Cs3SeO4H (P-43m); PBEsol+D3; hole mass (harmonic mean over directions): 0.531 m_e; shear modulus (Hill average): 11.74 GPa; Young's modulus (Hill average): 30.54 GPa; elastic constant C11: 40.61 GPa; elastic constant C12: 18.05 GPa
Sr3AlPO3 (P6_3/mmc); r2SCAN (remark: doubtful); hole mass (harmonic mean over directions): 1.112 m_e
ScWN3 (Pmc2_1); mTASK; hole mass (harmonic mean over directions): 0.931 m_e
CaZnAsF (P4/nmm); LDA (remark: doubtful); hole mass (harmonic mean over directions): 0.335 m_e
CsTiO6I (P312); r2SCAN (remark: doubtful); hole mass (harmonic mean over directions): 3.215 m_e
Li2MgZnAs2 (P-4m2), 1 + 1 superlattice; LDA; hole mass (harmonic mean over directions): 0.179 m_e
Al4PAsSb2 (Pmm2); PBEsol+D4+SOC; hole mass (harmonic mean over directions): 0.214 m_e; shear modulus (Hill average): 33.95 GPa; Young's modulus (Hill average): 87.22 GPa; Poisson's ratio (Hill average): 0.285; Vickers hardness (empirical estimate): 5.126 GPa
Au2ZnSiS2Te2 (C2); r2SCAN; hole mass (harmonic mean over directions): 0.791 m_e
MgSn3O4 (Pmm2); optB88-vdW; hole mass (harmonic mean over directions): 0.628 m_e
RbInC2O6 (R-3); HSE06 (remark: doubtful); hole mass (harmonic mean over directions): 3.808 m_e
Li2ThGeSeS3 (Pm); PBEsol; hole mass (harmonic mean over directions): 0.356 m_e; highest zone-centre vibration of the computed cell: 302.0 cm⁻¹
Y4TeSe3F4 (Cm); PBEsol; hole mass (harmonic mean over directions): 0.375 m_e; shear modulus (Hill average): 27.25 GPa; Young's modulus (Hill average): 72.21 GPa; highest zone-centre vibration of the computed cell: 429.8 cm⁻¹; energy of mixing from YSeF and YTeF in the R-3m structure: 6.063 meV/atom; Poisson's ratio (Hill average): 0.325
Cd4MgSe2Te3 (R3m); r2SCAN; hole mass (harmonic mean over directions): 0.295 m_e
Mg4SSe2Te (R3m); AM05; hole mass (harmonic mean over directions): 0.480 m_e
Ra3SrS4 (Cmmm); r2SCAN (remark: doubtful); hole mass (harmonic mean over directions): 0.720 m_e
SnHfSi2O8 (P2/m); LDA; hole mass (harmonic mean over directions): 1.490 m_e